With PET-OMat-S (machine-learned potential), we obtain for ZnHg$_3$TeSe$_3$ [Cm] a formation energy of -0.29 eV/atom.
With PBEsol, we obtain for WRh2Al [I4/mmm] (on the lattice of TaRh2Al) a mean distance to the nearest neighbour of 2.696 Å and a mean distance from the W site to its 12 nearest neighbours of 2.747 Å.
With HSE06, we obtain for Y3Ir2CuAl3 [P-62m] a calculated band gap of 0.00 eV.
With HISS, we obtain for CsH$_2$I [Pmmn] (under biaxial strain of +2.4% in the (001) plane, other dimensions fixed) a calculated band gap of 5.78 eV.
Calculations on La2SrSnO6 [R-3] with r2SCAN yield a calculated smallest direct gap of 4.897 eV.
Calculations on Rb$_3$LuBr$_6$ [R$\bar{3}$] with PET-OMat-S+D3(BJ) (machine-learned potential) yield an elastic constant C44 of 2.50 GPa, a highest zone-centre vibration of the computed cell of 169.5 cm⁻¹, a Poisson's ratio (Hill average) of 0.390, a longitudinal speed of sound in a polycrystal of 2.139 km/s, a transverse speed of sound in a polycrystal of 0.909 km/s and an elastic Debye temperature of 90.16 K.
Calculations on Zr2TaNb5O12 [P1] with HSE06 yield a calculated smallest direct gap of 2.186 eV.
Calculations on Ta2TiIr [Fm-3m] with WC yield a density of states within about 0.2 eV of the Fermi level of 0.680 states/eV per atom and a mean Fermi velocity of 4.015 10⁵ m/s.
With r2SCAN, we obtain for YAu$_2$ [I4/mmm] a phonon-limited resistivity at 300 K of 11.1 μΩ cm.
Calculations on zinc pyroarsenate [C2/m] (15 GPa) with PBEsol+SOC yield a calculated band gap of 2.60 eV.
With SevenNet-l3i5 (machine-learned potential), we obtain for W$_2$Rh [Fd$\bar{3}$m] a formation energy of 0.33 eV/atom.
With DD-RSH-CAM, we obtain for SrTeF6 [C2/m] a calculated smallest direct gap of 8.757 eV.